{"compound": "monoclinic ordered Mg0.5Zn0.5O", "space_group": "Cm", "system": "+4.5% [010] uniaxial strain", "method": "PET-MAD-S 1.6 (machine-learned potential)", "volume [Å³ per atom]": 11.9}
{"compound": "L10 NiFe", "space_group": "P4/mmm", "system": "+1.6% uniaxial strain along [001]", "method": "EAM (force field)", "remark": "without LO-TO splitting", "highest zone-center phonon frequency [cm⁻¹]": 291}
{"compound": "trigonal zirconium titanium molybdenum nitride (ZrTiMoN3)", "space_group": "P3m1", "method": "GGA-PBE", "density of states within about 0.2 eV of the Fermi level [states/eV per atom]": 0.543}
{"compound": "tetragonal strontium titanium ruthenium oxide (Sr2TiRuO6)", "space_group": "I4/m", "method": "GGA-PBEsol", "formation energy [eV per atom]": -2.62}